When germanium (No. 12) (under 1.5 GPa) is calculated with DFT-PBE (remark: doubtful: it includes the strain energy of another functional's geometry), the relative enthalpy ΔH (vs. diamond structure) is 287.3 meV atom⁻¹.